Relaxed structures from a DFT study of the reaction Si* + ZrCl4(g) → [1 Zr in Si's place]* + SiCl4(g) at a top Si atom (originally bonded to 4 O) on amorphous SiO2 with 1.4 free OH per nm²

They can include metastable forms and reference structures, such as a clean host or a free molecule. Learned potentials proposed many of the starting structures, and made any amorphous part.

A slab (H8O58Si28Zr), relaxed in r2SCAN+rVV10 with the first 34 atoms held:
95
Lattice="12.0481 0 0 -0.1842 12.0409 0 0 0 30" pbc="T T F"
H 6.495 8.504 6
H 1.397 2.37 6.221
H 5.891 4.253 6.189
H 11.44 11.547 6.235
O 0.269 11.591 6.618
O 0.771 2.226 6.933
O 8.161 3.645 7.092
H 10.633 4.226 7.212
Si 6.606 3.958 7.436
Si 6.571 8.685 7.449
Si 0.771 0.764 7.654
O 7.192 10.182 7.744
H 2.94 4.14 7.884
Si 9.444 3.98 8.027
O 5.941 2.668 8.148
O 7.549 7.546 8.092
O 5.076 8.57 8.086
O 2.237 0.405 8.21
O 6.488 5.182 8.481
O 9.145 0.083 8.704
O 11.695 0.874 8.784
O 9.067 5.368 8.81
O 3.884 10.753 8.875
O 9.703 2.679 8.951
Si 7.654 6.183 8.968
Si 7.948 10.878 9.001
Si 3.326 0.06 9.346
Si 10.2 1.178 9.301
Si 4.285 9.267 9.312
O 8.806 9.659 9.647
O 2.968 8.441 9.835
O 6.863 11.426 10.101
O 5.329 9.28 10.562
O 2.308 11.819 10.685
Si 3.058 4.284 9.363
O 3.128 5.878 9.526
O 4.476 1.135 9.639
Si 5.376 2.457 9.63
O 4.426 3.69 10.029
O 1.828 3.627 10.205
O 7.337 6.413 10.539
O 6.702 2.361 10.555
Si 2.862 7.033 10.597
O 10.386 1.071 10.879
O 1.398 6.792 11.242
Si 9.113 9.468 11.261
O 9.128 3.203 11.61
O 10.557 10.063 11.643
O 11.799 3.197 11.739
Si 1.367 3.339 11.744
O 4.086 7.112 11.67
Si 7.052 11.554 11.703
Si 7.707 2.469 11.788
O 8.971 7.944 11.789
Si 10.481 2.306 11.934
Si 5.008 8.429 11.949
Si 7.664 6.992 12.011
Si 1.987 0.29 12.149
O 7.968 10.296 12.076
O 8.147 0.866 12.173
O 2.031 1.93 12.237
O 0.276 11.869 12.436
O 6.416 7.907 12.542
O 5.737 11.835 12.598
O 1.745 4.645 12.669
Si 1.132 6.184 12.733
Si 11.266 10.743 12.95
O 6.92 3.039 13.036
O 4.226 9.384 12.971
O 7.878 5.848 13.129
O 11.657 6.072 13.27
O 2.782 11.656 13.251
O 10.351 1.632 13.363
O 0.114 9.573 13.632
O 1.811 7.338 13.683
Si 9.141 0.575 13.937
O 10.047 11.332 13.892
Si 3.544 10.431 14
Si 5.986 12.039 14.256
O 7.575 11.654 14.382
Si 1.149 8.631 14.481
Si 7.189 2.662 14.605
O 6.007 1.528 14.847
Si 7.764 5.644 14.768
O 8.571 1.861 14.867
H 6.44 7.431 14.864
O 2.436 9.589 14.866
O 4.791 11.095 14.856
Zr 11.201 6.259 15.185
O 7.286 4.14 15.256
O 9.249 5.983 15.329
O 6.633 6.634 15.364
O 0.204 7.936 15.603
O 0.05 4.828 16.075
H 0.111 3.903 16.311

A slab (H8O58Si28Zr), relaxed in r2SCAN+rVV10 with the first 34 atoms held:
95
Lattice="12.0481 0 0 -0.1842 12.0409 0 0 0 30" pbc="T T F"
H 6.495 8.504 6
H 1.397 2.37 6.221
H 5.891 4.253 6.189
H 11.44 11.547 6.235
O 0.269 11.591 6.618
O 0.771 2.226 6.933
O 8.161 3.645 7.092
H 10.633 4.226 7.212
Si 6.606 3.958 7.436
Si 6.571 8.685 7.449
Si 0.771 0.764 7.654
O 7.192 10.182 7.744
H 2.94 4.14 7.884
Si 9.444 3.98 8.027
O 5.941 2.668 8.148
O 7.549 7.546 8.092
O 5.076 8.57 8.086
O 2.237 0.405 8.21
O 6.488 5.182 8.481
O 9.145 0.083 8.704
O 11.695 0.874 8.784
O 9.067 5.368 8.81
O 3.884 10.753 8.875
O 9.703 2.679 8.951
Si 7.654 6.183 8.968
Si 7.948 10.878 9.001
Si 3.326 0.06 9.346
Si 10.2 1.178 9.301
Si 4.285 9.267 9.312
O 8.806 9.659 9.647
O 2.968 8.441 9.835
O 6.863 11.426 10.101
O 5.329 9.28 10.562
O 2.308 11.819 10.685
Si 3.06 4.284 9.363
O 3.129 5.877 9.528
O 4.476 1.135 9.64
Si 5.376 2.456 9.628
O 4.427 3.689 10.03
O 1.829 3.626 10.204
O 6.707 2.356 10.547
O 7.35 6.399 10.545
Si 2.862 7.034 10.596
O 10.388 1.074 10.88
O 1.396 6.794 11.238
Si 9.112 9.462 11.262
O 9.128 3.204 11.612
O 10.558 10.058 11.642
O 11.799 3.202 11.739
Si 1.367 3.339 11.742
O 4.079 7.113 11.675
Si 7.054 11.551 11.702
Si 7.708 2.467 11.782
O 8.972 7.939 11.795
Si 10.482 2.309 11.934
Si 5.007 8.429 11.949
Si 7.658 6.992 12.021
Si 1.985 0.29 12.149
O 7.972 10.296 12.076
O 8.149 0.866 12.172
O 2.029 1.93 12.237
O 0.275 11.867 12.433
O 6.413 7.908 12.52
O 5.74 11.832 12.598
O 1.749 4.646 12.666
Si 1.133 6.184 12.726
Si 11.263 10.742 12.947
O 6.907 3.036 13.023
O 4.214 9.39 12.958
O 7.862 5.851 13.152
O 11.658 6.071 13.263
O 2.777 11.659 13.255
O 10.355 1.636 13.364
O 0.113 9.574 13.633
O 1.81 7.334 13.684
Si 9.14 0.579 13.932
O 10.046 11.336 13.889
Si 3.545 10.432 13.996
Si 5.987 12.033 14.255
O 7.578 11.661 14.385
Si 1.151 8.634 14.479
Si 7.176 2.659 14.59
O 5.999 1.525 14.841
Si 7.787 5.642 14.789
O 8.565 1.874 14.855
O 2.44 9.586 14.866
O 4.788 11.095 14.855
O 7.245 4.142 15.241
Zr 11.222 6.257 15.182
O 9.279 5.948 15.331
H 5.859 6.535 15.508
O 6.796 6.728 15.465
O 0.214 7.937 15.607
O 0.095 4.827 16.063
H 0.09 3.889 16.254

A slab (H8O58Si28Zr), relaxed in r2SCAN+rVV10 with the first 34 atoms held:
95
Lattice="12.0481 0 0 -0.1842 12.0409 0 0 0 30" pbc="T T F"
H 6.495 8.504 6
H 1.397 2.37 6.221
H 5.891 4.253 6.189
H 11.44 11.547 6.235
O 0.269 11.591 6.618
O 0.771 2.226 6.933
O 8.161 3.645 7.092
H 10.633 4.226 7.212
Si 6.606 3.958 7.436
Si 6.571 8.685 7.449
Si 0.771 0.764 7.654
O 7.192 10.182 7.744
H 2.94 4.14 7.884
Si 9.444 3.98 8.027
O 5.941 2.668 8.148
O 7.549 7.546 8.092
O 5.076 8.57 8.086
O 2.237 0.405 8.21
O 6.488 5.182 8.481
O 9.145 0.083 8.704
O 11.695 0.874 8.784
O 9.067 5.368 8.81
O 3.884 10.753 8.875
O 9.703 2.679 8.951
Si 7.654 6.183 8.968
Si 7.948 10.878 9.001
Si 3.326 0.06 9.346
Si 10.2 1.178 9.301
Si 4.285 9.267 9.312
O 8.806 9.659 9.647
O 2.968 8.441 9.835
O 6.863 11.426 10.101
O 5.329 9.28 10.562
O 2.308 11.819 10.685
O 3.337 3.458 8.399
O 4.501 1.123 9.657
Si 5.512 2.372 9.672
O 3.332 5.757 9.651
Si 3.384 4.151 9.862
O 6.931 2.164 10.449
O 4.774 3.587 10.476
O 7.335 6.404 10.536
O 2.075 3.654 10.634
Si 2.94 7.003 10.611
O 10.421 1.079 10.879
O 1.507 6.656 11.288
Si 9.131 9.439 11.252
O 10.579 10.019 11.637
O 9.197 3.171 11.69
O 4.137 7.127 11.696
Si 7.073 11.518 11.705
Si 7.789 2.4 11.774
O 9.007 7.908 11.762
O 11.866 3.166 11.856
Si 10.546 2.263 11.989
Si 7.685 6.983 12.003
Si 5.056 8.44 11.967
Si 1.421 3.296 12.056
O 7.981 10.254 12.07
Si 2 0.232 12.187
O 8.218 0.797 12.217
O 0.285 11.809 12.428
O 2.038 1.851 12.479
O 6.469 7.925 12.527
O 5.768 11.807 12.608
Si 1.172 6.17 12.814
O 6.89 2.971 12.947
O 1.72 4.614 12.993
O 4.268 9.358 13.013
Si 11.27 10.697 12.955
O 7.886 5.832 13.116
O 11.665 6.136 13.28
O 2.797 11.568 13.255
O 10.421 1.548 13.396
O 1.845 7.35 13.721
O 0.129 9.548 13.66
Si 9.147 0.529 13.918
O 10.035 11.264 13.884
Si 3.572 10.387 14.042
Si 6.004 12.006 14.269
O 7.586 11.622 14.423
Si 7.168 2.637 14.53
Si 1.164 8.626 14.525
O 5.999 1.508 14.821
O 8.563 1.862 14.78
Si 7.763 5.63 14.753
O 2.458 9.567 14.922
O 4.808 11.077 14.885
O 7.241 4.118 15.18
Zr 11.193 6.267 15.19
O 9.234 5.974 15.344
H 6.763 6.56 15.287
O 0.215 7.924 15.64
O 0.027 4.813 16.04
H 0.459 3.97 16.163
